crystal  symmetry  case  method  remark  result
the aqueous cleavage of the Si-N bond of SiCl(OH)2-NHSiH3 (a cluster model of nitride with leftover Cl) by F⁻ with NH4⁺  -  3 further explicit waters, etchant at 1 mol/L, its parts already together, associative path  ωB97M-V/C-PCM//B3LYP-D4  this method missed its lab check; the change with temperature is unreliable; ωB97M-V's Si-N barriers are far below those from measured etch rates  log10(k_Eyring/s⁻¹) per bond at 80 °C with 1 mol/L pre-associated etchant 2.9
Q³ α-cristobalite SiO₂(101) surface (4.9 SiOH nm⁻²)  -  band of the twist of CH2 bonded to two C (mixed with the bend of CH bonded to two C and Ir; the lower in wavenumber of 2 such; one mode per cell) at the reacting site after the step O-H* + Ir(MeCp)(chd) → O-Ir(chd)* + MeCpH (chd = 1,3-cyclohexadiene), computational cell 1.6 nm² in area  rev-vdW-DF2  not checked against measurements; the product may have lower forms  infrared band strength per cell for out-of-plane polarisation 0.1 km/mol
hydroxylated (111) surface of bixbyite-type In₂O₃ with a bridging OH coverage of 3.4 nm⁻²  -  surface In atom (bonded to 5 O, and to N of the adsorbate; 1.1 Å below the adsorbate-free surface's top heavy atom) beside the adsorbed product of the step O-Sn(NMe2)3* + H2O → O-Sn(NMe2)2(OH)* + HNMe2 (earlier: Sn(NMe2)4 binds at O-H and loses NMe2 as HNMe2), surface concentration Γ = 0.56 nm⁻²  r²SCAN+rVV10  the product may have lower forms  shortest In–O bond length 2.14 Å; longest In-O bond distance 2.39 Å; surface–adsorbate In–N bond length 2.33 Å
hexagonal Hf  P6₃/mmc, hexagonal  silver diffusing by the vacancy mechanism, substituting for Hf, as a complex with a vacant Hf site  RPBE on r²SCAN geometries  not checked against measurements  Em in the (001) plane 0.88 eV; Em (3D), upper bound 0.88 eV; highest saddle-point energy for solute jumps, relative to the most stable solute–vacancy pair 0.69 eV; solute–vacancy binding enthalpy at 0 K (positive when the pair is bound) 0.08 eV